First-principles data

- La3AsS6 in Cmc21, #36: HSE06, with r2SCAN's spin-orbit correction computed band gap in the photodiode 2.62 eV
- GaCdON in Pca21, #29: r²SCAN formation energy -0.93 eV per atom
- ZnLiKO2 in C2/m, #12: DD-r2SCANH with spin-orbit coupling excess of the least direct gap over the band gap by DD-r2SCANH 0.00 eV
- Ga2AgNaO4 in I-4, #82, (101)-oriented surface: r²SCAN surface energy 1.12 J/m²
- Mn2SiO4 in R-3, #148: r²SCAN formation energy -2.42 eV per atom [expt.: Mn2SiO4 (Pnma): formation enthalpy = -1730.5 kJ/mol (298 K)]
- GaSrP in Pnma, #62, (011)-oriented surface: r²SCAN work function 2.24 eV
- Ga2SrAs2O7 in R32, #155: HSE06 static dielectric constant 8.7
- B2 PdSc: r²SCAN root-mean-square Fermi velocity 7.29 10⁵ m/s, plasma frequency along a 6.82 eV, plasma frequency along b 6.82 eV, plasma frequency along c 6.82 eV
- Ag10Si4O13 in P-1: r2SCAN+D4 density 6.43 g/cm³, energy above competing phases 19 meV/atom
- W2Y2O9 in P21/c, #14: HSE06 computed band gap 4.73 eV
- SmCuSb2 in P4/nmm, (111) surface: r²SCAN surface energy 0.80 J/m²
- Ga3CuAs2Te2 in P-4m2, #115: Boltzmann equation in the hybrid HSE06 share of the lattice thermal conductivity that is tunnelling between modes at 300 K by the Boltzmann equation in HSE06 0.53 %, ratio of the best direction's lattice thermal conductivity to the worst's at 300 K by the Boltzmann equation in HSE06 1.86, lattice thermal conductivity in HSE06 at 300 K in the worst direction 7.40 W/(m K), mean width of the phonons, as a share of their frequency, at 300 K by the Boltzmann equation in HSE06 0.71 %, mean lattice thermal conductivity at 300 K by the Boltzmann equation in HSE06 11.68 W/(m K)